First-principles data

wurtzite GaN (space group P63mc), Fe on Ga's site, charge 0, spin 5/2, about C3v symmetry, nucleus: Ga with 4 N at 1.95 to 1.96 Å, 5.19 Å from the atom with the most spin by DD-PBE0 on HSE06 geometries (remark: the isotropic part lacks core polarization) => gallium-69 contact hyperfine constant -0.73 MHz, dipolar hyperfine coupling T(⁶⁹Ga) (A∥ = A$_{iso}$ + 2T) 0.13 MHz